1. bare m-HfO2(-111) surface, ordered monolayer of the alcohol C8H18O (R-OH → RO* + H*, R = octyl, H* on a surface anion): r2SCAN+rVV10 on rev-vdW-DF2 geometries (remark: this kind of calculation missed its lab check; at one density or more, protons moved, so the layer isn't quite the equation's product) packing density with the lowest energy per molecule (out of 2.29 and 4.58) 2.29 molecules/nm²
2. clean Cu(111), ordered monolayer of the amine C4H11N (R-NH2 → RNH2*, R = butyl): r2SCAN+rVV10 on rev-vdW-DF2 geometries (remark: this kind of calculation missed its lab check; at one density or more, not every molecule is bonded to the surface) packing density with the lowest energy per molecule (out of 3.64, 4.55 and 5.21) 3.64 molecules/nm²
3. bare α-Al2O3(0001), ordered monolayer of the amine C6H7N (R-NH2 → RNH2*, R = phenyl): r2SCAN+rVV10 on rev-vdW-DF2 geometries (remark: this kind of calculation missed its lab check) packing density with the lowest energy per molecule (out of 2.56, 3.41 and 5.11) 2.56 molecules/nm²
4. unmodified Cu2O (111) surface, ordered monolayer of the thiol C11H25NS (R-SH → RS* + H*, R = 11-aminoundecyl, H* on a surface anion): rev-vdW-DF2 (remark: this kind of calculation missed its lab check; a non-stoichiometric surface may be more stable; at one density or more, the molecules pull a cation off the surface, and may etch it; at one density or more, includes a rearrangement of the surface) packing density with the lowest energy per molecule (out of 3.23 and 4.84) 4.84 molecules/nm²
5. clean Ag(111), ordered monolayer of the thiol C8H18S (R-SH → RS* + ½ H2, R = octyl): rev-vdW-DF2 (remark: this kind of calculation missed its lab check; without the metal adatoms that real thiolates bind) packing density with the lowest energy per molecule (out of 3.97, 4.63 and 5.56) 4.63 molecules/nm²
6. hydroxylated α-quartz SiO2(0001) (9.7 geminal silanols/nm²), ordered monolayer of the silanetriol C11H24O3Si (O-H* + R-Si(OH)3 → O-Si(OH)2R* + H2O, R = undec-10-enyl): r2SCAN+rVV10 on rev-vdW-DF2 geometries (remark: this kind of calculation missed its lab check; the silanes aren't cross-linked; at one density or more, includes a rearrangement of the surface) packing density with the lowest energy per molecule (out of 3.25 and 4.87) 4.87 molecules/nm²
7. clean Mo(110), ordered monolayer of the carboxylic acid C5H10O2 (R-COOH → RCOO* + ½ H2, R = butyl): BEEF-vdW on rev-vdW-DF2 geometries (remark: this kind of calculation missed its lab check; at one density or more, a carboxylate has bent over, and binds through its carbon too) packing density with the lowest energy per molecule (out of 3.58, 4.09 and 4.77) 3.58 molecules/nm²
8. bare monoclinic WO3(001), ordered monolayer of the alcohol C18H38O (R-OH → RO* + H*, R = octadecyl, H* on a surface anion): BEEF-vdW on rev-vdW-DF2 geometries (remark: this kind of calculation missed its lab check; at one density or more, protons moved, so the layer isn't quite the equation's product) packing density with the lowest energy per molecule (out of 1.84 and 3.69) 3.69 molecules/nm²
9. bare (101)-oriented anatase TiO2 substrate, ordered monolayer of the alcohol C18H38O (R-OH → RO* + H*, R = octadecyl, H* on a surface anion): rev-vdW-DF2 (remark: this kind of calculation missed its lab check; at one density or more, protons moved, so the layer isn't quite the equation's product) packing density with the lowest energy per molecule (out of 2.58, 3.45 and 5.17) 5.17 molecules/nm²
10. bare Ru(0001), ordered monolayer of the phosphonic acid C10H6F17O3P (R-PO(OH)2 → RPO3* + H2, R = 1H,1H,2H,2H-perfluorodecyl): optB88-vdW on rev-vdW-DF2 geometries (remark: this kind of calculation missed its lab check) packing density with the lowest energy per molecule (out of 2.27, 2.65 and 3.17) 3.17 molecules/nm²
11. clean W(110), ordered monolayer of the thiol C10H5F17S (R-SH → RS* + ½ H2, R = 1H,1H,2H,2H-perfluorodecyl): optB88-vdW on rev-vdW-DF2 geometries (remark: this kind of calculation missed its lab check) packing density with the lowest energy per molecule (out of 2.36, 2.83 and 3.54) 2.36 molecules/nm²
12. bare m-ZrO2(-111) surface, ordered monolayer of the phosphonic acid C18H39O3P (R-PO(OH)2 → RPO3H* + H*, R = octadecyl, H* on a surface anion): r2SCAN+rVV10 on rev-vdW-DF2 geometries (remark: this kind of calculation missed its lab check; at one density or more, a proton has passed between the heads, so the equation gives their average form; at one density or more, protons moved, so the layer isn't quite the equation's product) packing density with the lowest energy per molecule (out of 2.25 and 4.51) 2.25 molecules/nm²